{"formula": "amorphous Si3N4 with 4.3 NH2 and 4.3 NH per nm²", "case": "surface N atom (bonded to 2 H and Si, and to Sn of the adsorbate; donating 2 H bonds to N; 0.9 Å below the adsorbate-free surface's top heavy atom) beside intact adsorbed Sn(NMe2)4, coverage 0.86 per nm²", "xc": "r2SCAN ΔSCF on r2SCAN+rVV10 geometries", "remark": "its lab check passed, but had no case like this; one small patch, and a learned potential made the glass; the surface is metastable, as it has a lower form; partly dissociated, with a bond stretched by over 18%; a bond of the surface opens", "N 1s XPS peak position on a binding-energy scale zeroed at the adsorbate-free surface's vacuum level and calibrated with one measured line [eV]": 402.86, "XPS chemical shift of N 1s from the substrate component [eV]": 1.85, "N 1s initial-state shift vs. the substrate line [eV]": 1.73, "final-state component of the N 1s CLS (referenced to the substrate line) [eV]": 0.12}
{"formula": "amorphous SiO2 surface at a coverage of 4.1 OH per nm²", "case": "N atom (in a molecule with no bond to the surface; bonded to H and 2 Si; accepting an H bond from O, donating an H bond to O) of intact adsorbed SiMe3(NHSiMe3), at a coverage of 0.69/nm²", "xc": "r2SCAN ΔSCF on r2SCAN+rVV10 geometries", "remark": "its lab check passed, but had no case like this; one small patch, and a learned potential made the glass; the surface is metastable, as it has a lower form", "N 1s XPS peak position on a binding-energy scale zeroed at the adsorbate-free surface's vacuum level and calibrated with one measured line [eV]": 403.24}
{"formula": "clean Ru(0001) surface", "case": "N atom (bonded to 2 C and Mo, and to Ru of the surface; one of 3 alike) of intact adsorbed Mo(NMe2)4, at a coverage of 0.99/nm²", "xc": "PBEsol ΔSCF on r2SCAN+rVV10 geometries", "remark": "its lab check passed, but had no case like this", "N 1s BE (vs. EF, one-point calibration to experiment) [eV]": 399.15}